Simulation summary

Crystal; Space group; Theory; Reflectivity at 450 nm [%]; Reflectivity at 550 nm [%]; Reflectivity at 633 nm [%]; Reflectivity at 650 nm [%]
Y2PtAl6Si4; R-3m; r²SCAN; 45; 53; 54; 53
MgPd2Cu2; C2/m; r²SCAN; 53; 58; 60; 61
Ba₂Ag₃Ge; Pmm2, No. 25; r²SCAN; 47; 52; 52; 52
HfFe₂P₂; I4/mmm, No. 139; r²SCAN; 41; 43; 45; 46
LiRhP; P4/nmm; r²SCAN; 46; 36; 30; 29
La₆Zn₅Sb; Cmmm, No. 65; r²SCAN; 48; 61; 63; 63
La₂Pd₅Sn₂; P4/mmm, No. 123; r²SCAN; 46; 48; 55; 55
W₂Fe; I4/mcm, No. 140; r²SCAN; 54; 58; 59; 59
HfCoRhCu; Pmmm, No. 47; r²SCAN; 60; 59; 58; 58
Ag₈Ga₂Al₃; C2/m, No. 12; r²SCAN; 68; 66; 66; 65
La₂SbS; P3̄m1, No. 164; r²SCAN+rVV10; 32; 31; 27; 27
Y₂CuZn; Fm3̄m, No. 225; r²SCAN; 37; 43; 47; 47
Ca₃RhC₄; C2/m, No. 12; r²SCAN; 34; 27; 31; 33
Mg₆Rh₅Ga; Immm, No. 71; r²SCAN; 54; 65; 67; 67
TaAg₂Au₈; Immm, No. 71; r²SCAN; 62; 62; 60; 60
ThSi2; I41/amd; r²SCAN; 54; 62; 69; 70